First-principles data

reaction H2* → 2 H* on Mo(110) precovered with 2.3 PhEt per nm², 1.75 nm² cell, PhEt: ethylbenzene by harmonic transition-state theory on RPBE//rev-vdW-DF2 => log10 of the site-normalized backward rate constant in s⁻¹ at unit coverages, 300 °C 6.5, log10 of the reactive sticking probability at 300 °C, assuming no blocking by the layer -0.3